Calculated properties

When Sc on Hf's site next to Y on Hf's site in HfZrO4 in Pc (polar orthorhombic phase, Hf and Zr in alternate (001) planes, charge -1, spin 1/2, about C1 symmetry, nucleus: O with 1 Sc at 2.05 Å, 1 Zr at 2.14 Å, 1 O at 2.33 Å and 1 Y at 2.43 Å, with the most spin) is calculated with HSE (remark: this charge is never the stable one), the isotropic ¹⁷O hyperfine constant A_iso is -50.4 MHz, the uniaxial hyperfine constant b of the oxygen-17 nucleus (A∥ = a + 2b) is -86.1 MHz, the ¹⁷O nuclear quadrupole coupling e²Qq/h is -9.60 MHz, the EFG asymmetry (V_xx − V_yy)/V_zz is 0.28, the atomic spin population (Voronoi partitioning) is 0.556 electrons and the s-orbital spin population in the atom's PAW sphere is 0.010 electrons.
When the reaction Sb(CH3)3(g) → Sb(CH3)2* + CH3* (dissociative adsorption) at the two atoms of one dimer (bare As and bare As) on β phase of the clean GaAs(001)-c(4×4) surface (dimer located midway along its block, lateral cell area 1.28 nm²) is calculated with HSE06-D3(BJ)//r²SCAN+rVV10 (remark: not checked against measurements), the E_ads of the unreacted molecule (negative = bound) is -0.75 eV and the product energy referenced to the separated reactants, at the energetically preferred site found is -1.19 eV.
We ran rev-vdW-DF2//r²SCAN+rVV10 on the ligand transfer Cl* + H(Me2amd) → Me2amd* + HCl (Me2amd = N,N'-dimethylacetamidinate), which hands Me2amd to a top Ga atom (originally bonded to 3 N and 2 Cl) on 3/4-ML Cl-covered GaN(0001) (ML = one Cl per top Ga) (periodic surface cell, 1.05 nm² in area) (remark: r2SCAN+rVV10 missed its lab check on barriers; a higher saddle may lie on the way; a lower path may exist; the polar slab has an unscreened field; the saddle may be that of another motion) and found that its activation barrier relative to the adsorbed state is 1.70 eV, its transition state energy with respect to the separated reactants is 1.28 eV and its reverse barrier height referenced to an intermediate is 0.77 eV.
We ran r²SCAN+rVV10 on rev-vdW-DF2 geometries on an ordered monolayer of the alkyne C20H38 (R-C≡CH → RCC* + ½ H2, R = octadecyl) on bare Pt(111) (3.75 molecules per nm², 1 per cell) (remark: not checked against measurements) and found that its monolayer formation energy per molecule from the uncoated substrate and the vapor (negative values favorable) is -3.02 eV and its work function of the unfunctionalized surface is 5.84 eV.
We ran r²SCAN+rVV10 on the etch step (*N)2SiF2 + CHF3(g) → (*N)SiF3 + *N(CHF2) (CHF3 breaking the Si-N back bond; once the site has reacted with 1 HF; the site also has a dative bond to *NH2) on (0001) face of beta-Si3N4 bearing 6.0 fluorine atoms and 6.0 NH groups per square nanometer (simulation box with 1.50 nm² in-plane area) (remark: charges from the smooth valence density) and found that its transition-state Bader charge summed over all atoms of the incoming gas is -0.22 e and its overall Bader (AIM) charge on the atoms of gas-phase origin with the products adsorbed on the surface is -0.54 e.
We ran HSE on a regular Si-Si bond plus O near the SiO2-on-Si(001) interface (0.2 Å from interface 2 on the amorphous SiO2 side) (remark: one site in one model; not checked against measurements) and found that its energy released on binding a free O atom, with the defect in charge state 0 both before and after is 6.76 eV, its E_b vs. free O atom (E_F = E_V of Si, positive if bound) is 6.76 eV, its O detachment energy to a free atom (electron chemical potential at Si midgap, positive if bound) is 6.76 eV and its BE relative to gas-phase atomic O (E_C − E_F = 0 in Si, positive = favorable binding) is 6.76 eV.
When gaseous GeMe3(OAc) (name: (acetato)trimethylgermane) is calculated with binary-encounter-Bethe (BEB) theory on Hartree-Fock orbitals with an ωB97M-V threshold (remark: not checked against measurements), the electron-impact TICS at 10 eV is 0.0117 Å², the electron-impact TICS at 12 eV is 0.307 Å² and the electron-impact TICS at 15 eV is 1.44 Å².
We ran r²SCAN+rVV10 on the reaction W-O + HF → W-F + H-O of one molecule with one W-O bond in a-WO3 (at one 1.71 Å bond picked for a low transition state, with the attacked W bonded to 5 O, and the leaving O to 1 W, at the transition state) (remark: a learned potential made the glass; its cells are open ones, with large voids; the attacked bond doesn't fully break; a higher saddle may lie on the way) and found that its net Bader charge of the tungsten atom under attack is 2.97 e, its Bader charge on the leaving O atom is -0.94 e, its partial charge (Bader) on the molecule's F is -0.78 e and its Bader charge of the transferred hydrogen is 0.73 e.
We ran r²SCAN molecular dynamics on one impact of a neutral 25 eV Kr atom on clean W(110) (perpendicular impact on a slab at 0 K, lateral offsets of 0.87 Å from an uppermost W and 0.84 Å from W lying 2.1 Å below the top, depth positive below the highest host atom) (remark: one trajectory, not a mean) and found that its E_kin,proj(t = 1.3 fs) is 25.04 eV, its E_kin,proj(t = 9.8 fs) is 25.02 eV, its E_kin,proj(t = 18.4 fs) is 24.85 eV, its E_kin,proj(t = 27 fs) is 23.86 eV, its E_kin,proj(t = 36.2 fs) is 17.45 eV and its E_kin,proj(t = 42.9 fs) is 7.21 eV.
When a shorted capacitor of polar (Pca21) ZrO2 (001) between W(110) electrodes (8 cation planes thick, bcc W strained to fit the film, abrupt single-domain model, polarization counted from cubic fluorite, with 1/2 N added for each outermost cation at its top interface, at the top electrode) is calculated with TASK on r²SCAN+rVV10 geometries (remark: the same calculation in r2SCAN+rVV10 missed its lab check; includes any change in the interface's bonding), the ferroelectric modulation of the electron barrier height (polarisation away from minus towards the electrode) is 0.06 eV.
When an O atom (bonded to 3 In and 1 Zn; 3.62 Å from the defect) at interstitial H (charge -1; as a hydroxyl; nearest metals Ga at 2.3 Å, In at 2.6 Å, In at 2.8 Å, In at 2.8 Å and Ga at 3.0 Å) in amorphous In-Ga-Zn oxide (In:Ga:Zn = 3:1:2) is calculated with r²SCAN (remark: such values missed their lab check; a learned potential made the glass; it may ionize in a larger cell; metals trap two of the electrons, and in HSE06 such forms are almost never as stable as charge +1; the sign means little, as η is near 1), the ¹⁷O NMR quadrupolar coupling parameter C_Q is -1.19 MHz and the electric-field-gradient (EFG) asymmetry η is 0.96.
When vacancy-mediated Si diffusion in tantalum diboride (TaB2) in P6/mmm, hexagonal (replacing tantalum, with a tantalum-site vacancy as its partner) is calculated with optB86b-vdW on r²SCAN geometries (remark: the same calculation in r2SCAN missed its lab check; an upper bound), the E_a for diffusion at constant c_v is 3.79 eV.